First-principles data

r²SCAN gives K₅Np₃O₁₂ (P6̄2m) a minimum Np–O interatomic distance of 1.87 Å and a minimum K–O interatomic distance of 2.71 Å.

r2SCAN+rVV10 gives CsUTiSe₅ (Pmma) a minimum Ti–Se interatomic distance of 2.56 Å, a NN Se–Se separation of 2.86 Å, a minimum U–Se interatomic distance of 2.87 Å and a minimum Cs–Se interatomic distance of 3.68 Å.